DFT results

Al(N(CH3)2)Cl2 adsorbed on Al/Cu-terminated η2-CuAl(001) (axes b < c < a) | RPBE//rev-vdW-DF2 (remark: the same calculation in rev-vdW-DF2 missed its lab check on binding energies) | free energy of adsorption with harmonic vibrational contributions at 200 °C and 10 Pa -0.06 eV | free energy of adsorption with harmonic vibrational contributions at 300 °C and 10 Pa 0.23 eV | free energy of adsorption with harmonic vibrational contributions at 400 °C and 10 Pa 0.51 eV
NO(ads) on Rh(100) | r²SCAN+rVV10//rev-vdW-DF2 (remark: the same calculation in rev-vdW-DF2 missed its lab check on binding energies) | free energy of adsorption with harmonic vibrational contributions at 200 °C and 10 Pa -1.61 eV | free energy of adsorption with harmonic vibrational contributions at 300 °C and 10 Pa -1.37 eV | free energy of adsorption with harmonic vibrational contributions at 400 °C and 10 Pa -1.13 eV
c-CH₂CH₂CH₂CH₂CH₂ on CoSi₂(110) with mixed Co/Si termination | optB88-vdW//rev-vdW-DF2 (remark: the same calculation in rev-vdW-DF2 missed its lab check on binding energies) | free energy of adsorption with harmonic vibrational contributions at 200 °C and 10 Pa 0.55 eV | free energy of adsorption with harmonic vibrational contributions at 300 °C and 10 Pa 0.78 eV | free energy of adsorption with harmonic vibrational contributions at 400 °C and 10 Pa 1.01 eV
Ir(C2H4)2Cp adsorbed on Ir(100) | optB88-vdW//rev-vdW-DF2 (remark: the same calculation in rev-vdW-DF2 missed its lab check on binding energies) | free energy of adsorption with harmonic vibrational contributions at 200 °C and 10 Pa -0.23 eV | free energy of adsorption with harmonic vibrational contributions at 300 °C and 10 Pa 0.05 eV | free energy of adsorption with harmonic vibrational contributions at 400 °C and 10 Pa 0.32 eV